Compound & Symmetry & System & Functional & Remark & Result & experiment \\
\hline
CdS/GaAs (anion first, Ga–Se pairs, ε = +2.5% in GaAs) & - & - & our DFT code (r²SCAN) & positive if it keeps its carrier in the second material & VBM offset 0.918 eV; CB offset 0.137 eV & - \\
Al$_{3}$InP$_{4}$ (thickness 1 um, dopant conc. 1E+15 cm-3) & - & - & GGA-PBEsol & - & formation energy with respect to the binary compounds 8.6 meV per atom & - \\
WSe$_{2}$ with a MoSe$_{2}$ content of 10% and niobium doping of 10^20.6 cm⁻³, for a growth temperature of 800 °C and an anion share of 0.6 & - & - & VASP (PBEsol with hybrid band edges) & - & decimal logarithm of the hole number density per cubic centimetre 20.60; log₁₀(solubility/cm⁻³) 20.57; dopant chemical potential relative to saturation 0.0163 eV & - \\
PbTaF7 & P-1 & - & r²SCAN & - & atomic volume 14.2 Å3/atom & - \\
trigonal ZrSnS$_{4}$ & P$\bar{3}$m1, No. 164 & - & HSE & - & computed smallest direct gap 2.43 eV & - \\
monoclinic K$_{5}$LiSc$_{6}$Cl$_{12}$F$_{12}$ (001) & P2$_{1}$, No. 4 & alt. termination & r²SCAN & - & γ$_{surf}$ 0.29 J/m^2 & - \\
hexagonal Pt$_{2}$InSn$_{2}$ & P6$_{3}$mc, No. 186 & - & r²SCAN & - & atomic volume 21.4 Å3/atom & - \\
hexagonal Na$_{2}$O$_{2}$ & P6$_{3}$/mmc, No. 194 & - & r²SCAN & - & formation energy per atom -1.18 eV per atom & Na2O2 (hexagonal, P-62m): formation enthalpy -513.2 kJ/mol, or -1.33 eV/atom (298 K) \\